Ba3RuFe2Se9 [P-3m1, no. 164] by DFT-LDA → DOS within ~0.4 eV of E_F 1.032 states/eV per atom, spin polarization near E_F -28.84 %, largest local magnetic moment (spin contribution) 2.741 Bohr magnetons
B3Al4As6Bi [Imm2, no. 44] by HLE17 → DOS within ~0.4 eV of E_F 0.096 states/eV per atom